Computed values

According to LDA, a two-dimensional (2D) nanosheet of PtTe₂ has an electron affinity of 4.26 eV. At the PBEsol level, a two-dimensional (2D) nanosheet of Sb₄Se₃Te₃ (uniaxial strain of +2.25% parallel to the shortest primitive vector, no Poisson relaxation) shows an electron affinity of 4.93 eV. According to PBE, a two-dimensional (2D) nanosheet of Sn₂SSe has an electron affinity of 3.23 eV. At the PBE level, a sheet of WSSe shows an electron affinity of 3.74 eV. At the SCAN level, a two-dimensional (2D) nanosheet of Bi₂Te₂Se shows an electron affinity of 4.50 eV. At the PBE level, a sheet of Sn2S3Se (remark: doubtful) shows an electron affinity of 5.20 eV. According to LDA, a sheet of InI (+1% uniaxial strain in its plane, at right angles to a shortest lattice vector, other dimensions held) has an electron affinity of 3.06 eV. According to r2SCAN+rVV10, a two-dimensional (2D) nanosheet of WSeTe (in-plane ε_xx = ε_yy = +1.2%) has an electron affinity of 3.85 eV. At the HSE06 level, a two-dimensional (2D) nanosheet of MgI₂ shows an electron affinity of 2.54 eV. At the PBEsol level, a two-dimensional (2D) nanosheet of MoW₃Se₈ shows an electron affinity of 3.61 eV. According to LDA, a two-dimensional (2D) nanosheet of Mo₂S₃Se (remark: doubtful) has an electron affinity of 4.02 eV. At the PBE level, a two-dimensional (2D) nanosheet of Zr₃SeS₅ shows an electron affinity of 5.24 eV.